Within rev-vdW-DF2, Rh(PF$_{3}$) on Al/Rh-terminated RhAl(110) with 7.9 preadsorbed P atoms/nm² (supercell area of 1.01 nm²) (remark: the surface itself rearranges; the layer rearranges into a lower form than its reference; the search may have missed a lower arrangement of the layer) is found to have a net adsorbate charge (Bader partitioning of the electron density) of -0.47 e, a work function change upon adsorption, ΔΦ of 0.30 eV and a highest-frequency harmonic mode of the adsorbate of 819 1/cm. RuO$_{4}$ adsorption on the Ru/Si-terminated CsCl-type RuSi(110) surface bearing 6.2 Cl per nm² (supercell area of 0.97 nm²) was studied in rev-vdW-DF2 (remark: the surface itself rearranges; the layer rearranges into a higher form than its reference, and a lower one may exist; the search may have missed a lower arrangement of the layer), where its net adsorbate charge (Bader partitioning of the electron density) equals -4.34 e, its work function change upon adsorption, ΔΦ equals -0.05 eV and its highest-frequency harmonic mode of the adsorbate equals 632 1/cm.